Q: What does PBEsol give for atomic silicon adsorbed on the (110) surface of molybdenum (Im-3m, #229) (surface: vicinal (5 4 -1), unreconstructed, step direction: [1-11], terrace width: 11.5 Å, coverage: 1 Si per 8.1 Å of step, site: terrace center, Mo neighbors: 4 (terrace)) (remark: converged only to about 0.04 eV)?
A: The ΔΦ relative to the clean surface is 0.05 eV.

Task: estimate the PBEsol result for atomic iodine adsorbed on the (111) surface of copper (Fm-3m, #225) (surface: vicinal (332) (unreconstructed), step: B (close-packed, triangular microfacet), terrace width: 11.7 Å, coverage: 1 I/7.6 Å of step, site: hcp at step, coordination: 1 Cu_edge + 2 Cu_terrace) (remark: converged only to about 0.04 eV).
Answer: ΔΦ relative to the clean surface -0.13 eV